compound & symmetry & functional & remark & effective mass of electrons [m_e] \\
\hline
CsF$_{5}$Pb$_{2}$ & No. 139 & PBEsol & - & 0.42 \\
BaFKS & No. 129 & r²SCAN & - & 0.89 \\
ZrGeO4 & I-4m2 & AK13 & - & 0.66 \\
BrI$_{2}$KSn & No. 11 & r2SCAN+rVV10 & - & 0.66 \\
Li$_{9}$NSe$_{3}$ & No. 221 & TASK & - & 0.34 \\
CdOSrTe & No. 186 & HSE06 & - & 0.22 \\
potassium hexafluorotantalate(V) (KTaF$_{6}$) & No. 225 & LDA & doubtful & 5.64 \\
ZrSi5C6 & R3 & MS1 & - & 0.49 \\
LiInSeS & I212121 & HSE06 & - & 0.27 \\
Sr6Te3S2Se & C2 & r²SCAN & doubtful & 0.39 \\
ClF$_{5}$Si$_{2}$ & No. 107 & r²SCAN & - & 1.14 \\
Ge$_{3}$O$_{8}$Zn$_{2}$ & No. 12 & PBEsol & - & 0.26 \\
BrCl$_{2}$HK$_{4}$ & No. 10 & r²SCAN & doubtful & 0.89 \\
AgBa$_{4}$C$_{2}$LiO$_{10}$ & No. 121 & HSE06 & - & 1.61 \\
InGa2AlSb4 & P3m1 & r2SCAN+D3(BJ) & doubtful: the gap is so narrow that the bands may be inverted & 0.08 \\
Ag$_{2}$CaGeS$_{4}$ & No. 23 & v2-sregTM & - & 0.27 \\
BaK$_{2}$O$_{7}$Ta$_{2}$ & No. 139 & r²SCAN & - & 0.46 \\
AlF$_{6}$Ir & No. 148 & vdW-DF-C09 & - & 4.55 \\
AlHg$_{2}$KS$_{4}$ & No. 23 & r²SCAN & - & 0.30 \\
HfLu$_{2}$O$_{5}$ & No. 15 & PBEsol & doubtful: two programs disagree under PBEsol & 0.45 \\
AlGa$_{2}$N$_{4}$Sc & No. 25 & rVV10 & - & 0.28 \\
K4LiI5 & R-3m & PBEsol & - & 0.31 \\
In$_{2}$S$_{2}$Se$_{2}$Zn & No. 5 & r²SCAN & - & 0.18 \\
Al$_{4}$GaInTe$_{6}$ & No. 8 & rVV10 & - & 0.19 \\